tetragonal Al4Ba (#139), (100) plane strained biaxially by -1.5% by DFT-PBE -> theoretical bandgap energy 0.0 eV
skutterudite CoAs3 (Im-3) by AM05 -> theoretical bandgap energy 0.0 eV; vs measured: band gap = 0.18 eV (skutterudite, polycrystal, hot-pressed, thermal gap from resistivity)
monoclinic Ga6P5As (#8) by HSE06@PBE -> theoretical bandgap energy 1.3 eV
GeSc2SeTe3, two-dimensional crystal by rSCAN -> theoretical bandgap energy 0.0 eV